MACE-MPA-0 (machine-learned potential) run on PtPdSi in No. 129 finished: E_form = -0.57 eV per atom
r2SCAN meta-GGA run on Zr2AgAl in No. 47 finished: ρ_calc = 6.763 g cm⁻³, avg. NN distance rNN = 2.893 Å, unit cell dimension a = 3.179 Å, b-axis lattice constant = 4.210 Å, unit-cell edge length c = 5.820 Å, mean Ag-site bond distance (CN = 12) = 3.029 Å
HSE06+BSE run on zirconium oxide in No. 137, 15 GPa finished: BSE refractive index at 589 nm = 2.350 [experiment: ZrO2 (tetragonal, P42/nmc): refractive index 2.05 (film, visible region, approximate)]
optB88-vdW run on PdPtGe in No. 186 finished: average volume per atom = 16.7 Å³/atom
SevenNet-l3i5 (machine-learned potential) run on Zn2LaAs2 in No. 164 finished: bulk modulus = 66 GPa
DFT-LDA run on Na3WO3F3 in No. 146, +2.4% [0001] uniaxial strain finished: computed Eg^dir = 4.727 eV
DFT (PBEsol) run on MgGeAs2O8 in C2/m finished: θD from elastic constants = 514.0 K
HSE06 hybrid DFT run on HfZrCO in No. 160 finished: average volume per atom = 12.5 Å³/atom